* Ba4GaSn3 (No. 25): DFT (r2SCAN) bulk modulus 29 GPa
* In8Bi (I4/mmm): DFT (r2SCAN) states at Fermi level with spin-orbit coupling 0.48 per eV per atom
* SrV2(P2O7)2 (P-1): hybrid DFT (HSE06) calculated least direct gap 3.26 eV
* MgNiRhAl (No. 216): DFT (r2SCAN) electrons per atom (filled shells, Ni 3d) 9.0, band centre from the Fermi level (filled shells, Ni 3d) -2.12 eV, electrons per atom (filled shells, Rh 4d) 8.7, band centre from the Fermi level (filled shells, Rh 4d) -3.06 eV, electrons per atom (filled shells, Al 3p) 2.6, band centre from the Fermi level (filled shells, Al 3p) -3.84 eV